DFT results

According to TM, a neutral Zn vacancy (site 1 of 2) in HfTiIr4Zn2 (P4/mmm) (32-atom cell) has a density of states N(E) averaged over approximately E_F ± 0.4 eV of 0.258 states/eV per atom.
At the optB86b-vdW level, a neutral hydrogen interstitial in Au14ZnIn intermetallic (No. 123) (32-atom cell) shows a density of states N(E) averaged over approximately E_F ± 0.4 eV of 0.308 states/eV per atom.
According to r2SCAN-L, a neutral aluminum vacancy (site 3 of 3) in TiRh6Al5 intermetallic (No. 65) (36-atom cell) has a density of states N(E) averaged over approximately E_F ± 0.4 eV of 0.325 states/eV per atom.
At the DFT-LDA level, zirconium cobalt silicide (ZrCoSi) (No. 63) shows a density of states N(E) averaged over approximately E_F ± 0.4 eV of 0.629 states/eV per atom.
At the GGA-PBEsol level, a neutral O vacancy in LaCoO3 (R-3c) (40-atom cell) (remark: doubtful: the moment doesn't fit the electron count, so bands are partly filled on this k-mesh) shows a density of states N(E) averaged over approximately E_F ± 0.4 eV of 0.679 states/eV per atom, a degree of spin polarisation around E_F of -43.75 %, a net spin magnetic moment per cell of 7.877 Bohr magnetons and a maximum site-projected spin moment of 1.042 Bohr magnetons.
At the TM level, a neutral selenium vacancy (site 1 of 5) in Ta2Mo2S3Se5 (No. 156) (48-atom cell) shows a density of states N(E) averaged over approximately E_F ± 0.4 eV of 0.422 states/eV per atom.
At the GGA-PBEsol level, a germanium dopant on an aluminum site in FeGa4Al intermetallic (No. 140) (1 in 4) shows a density of states N(E) averaged over approximately E_F ± 0.4 eV of 0.600 states/eV per atom, a degree of spin polarisation around E_F of -7.35 %, a net spin magnetic moment per cell of 0.743 Bohr magnetons and a maximum site-projected spin moment of 0.198 Bohr magnetons.
According to r²SCAN, Ir2AuZn3 intermetallic (No. 12) has a density of states N(E) averaged over approximately E_F ± 0.4 eV of 0.210 states/eV per atom.
At the HSE level, a neutral gold vacancy (next to 4 In and 2 Sb) in gold indium antimonide (Au4In3Sb) (No. 139) (32-atom cell) (remark: doubtful) shows a density of states N(E) averaged over approximately E_F ± 0.4 eV of 0.306 states/eV per atom.
According to OFR2, a neutral silver vacancy (site 5 of 5) in Ag7Te3Se (No. 8) (33-atom cell) has a density of states N(E) averaged over approximately E_F ± 0.4 eV of 0.415 states/eV per atom.
According to GGA-PBEsol, a niobium dopant on a molybdenum site (site 2 of 2) in titanium molybdenum carbide (TiMoC) (No. 160) (1 in 8) has a density of states N(E) averaged over approximately E_F ± 0.4 eV of 0.771 states/eV per atom.
According to r²SCAN, a sulfur dopant on a selenium site (next to 1 Pd and 3 Rh) in rhodium palladium selenide (Rh5PdSe8) (No. 22) (1 in 16) has a density of states N(E) averaged over approximately E_F ± 0.4 eV of 0.502 states/eV per atom.